We ran PBEsol+DMFT on monoclinic LaRhSn₂ (P2₁/m) and found that its largest paramagnetic-state d-shell local moment at long times is 0.049 μ_B, its maximum instantaneous local moment of a d shell is 1.154 μ_B and its quasi-particle mass in units of the bare band mass is 1.036. When a neutral Zn vacancy in SrMg5Zn2 (Immm) (24-atom cell, from the pure elements) is calculated with r²SCAN, the defect formation energy is 0.93 eV. When a neutral vacant vanadium site (Va_V) (next to 3 S and 3 Se) in trigonal WVS₃Se (P3m1) (36-atom cell, from the pure elements) is calculated with r²SCAN (remark: doubtful: it includes the strain energy of another functional's geometry), the defect formation energy is 4.46 eV. When NaInTiF6 (P312) is calculated with MS2, the computed largest Eg near the Fermi energy is 2.707 eV and the computed HOMO-LUMO energy gap ΔEHL is 2.707 eV. When Nb2PtAl3 (R-3m) is calculated with HSE, the B0 is 183 GPa. When a cobalt atom occupying a mercury lattice site (CoHg) in tiemannite (HgSe) (1 in 27) is calculated with GGA-PBEsol (remark: doubtful: the moment doesn't fit the electron count, so bands are partly filled on this k-mesh), the computed HOMO-LUMO energy gap ΔEHL is 0.000 eV. We ran r²SCAN on the (100) surface of YRhAu2 (I4/mmm) (6.0 Å film) and found that its surface energy γ is 1.70 J m⁻². When a neutral Sn vacancy (site 1 of 2) in Sn4PtSe10 (P-3m1) (45-atom cell, from the pure elements) is calculated with rVV10, the defect formation energy is 3.49 eV. When an yttrium atom occupying a ruthenium lattice site (YRu) in hexagonal Ru₂B₃ (P6₃/mmc) (25% Y) is calculated with MS2, the electronic density of states near the Fermi level (within about 0.4 eV) is 0.259 states/eV per atom. We ran r²SCAN on tetragonal CaZn₂Al₂ (I4/mmm) and found that its enthalpy of formation is -0.34 eV atom⁻¹. We ran rMS-RPBEl on a neutral vacant copper site (VCu) in tetragonal Ba₂CuBiO₆ (I4/mmm) (40-atom cell) (remark: doubtful: the moment doesn't fit the electron count, so bands are partly filled on this k-mesh) and found that its total magnetic moment per cell is 2.701 μ_B and its maximum site-projected spin moment is 0.332 μ_B. We ran r²SCAN on the (101̄0) surface plane of hexagonal CaPtGe (P6̄2m) (6.1 Å film) and found that its electronic density of states near the Fermi level (within about 0.2 eV) is 0.419 states/eV per atom.